CdSiAsP [I212121]
functional: DFT (r2SCAN)
wavenumber of the most intense Raman band: 312 1/cm
% of total integrated Raman intensity in the dominant peak: 22
scattering efficiency of the most intense Raman band: 530 ×10⁻⁹ per cm per sr
combined scattering efficiency of all Raman-active modes: 2400 ×10⁻⁹ per cm per sr
directionally averaged high-frequency permittivity: 10.42

orthorhombic Li3AlF6 [Pna21, No. 33]
functional: DFT (r2SCAN)
wavenumber of the most intense Raman band: 560 1/cm
% of total integrated Raman intensity in the dominant peak: 61
scattering efficiency of the most intense Raman band: 5.7 ×10⁻⁹ per cm per sr
combined scattering efficiency of all Raman-active modes: 9.3 ×10⁻⁹ per cm per sr
directionally averaged high-frequency permittivity: 1.93

14H-SiC
functional: DFT (r2SCAN)
wavenumber of the most intense Raman band: 791 1/cm
% of total integrated Raman intensity in the dominant peak: 32
scattering efficiency of the most intense Raman band: 47 ×10⁻⁹ per cm per sr
combined scattering efficiency of all Raman-active modes: 150 ×10⁻⁹ per cm per sr
directionally averaged high-frequency permittivity: 6.60
expt.: SiC (phase not stated): electronic permittivity = 6.52 (300 K)

tetragonal AgAlSiO4 [I-4, No. 82]
functional: DFT (r2SCAN)
wavenumber of the most intense Raman band: 403 1/cm
% of total integrated Raman intensity in the dominant peak: 33
scattering efficiency of the most intense Raman band: 32 ×10⁻⁹ per cm per sr
combined scattering efficiency of all Raman-active modes: 95 ×10⁻⁹ per cm per sr
directionally averaged high-frequency permittivity: 2.83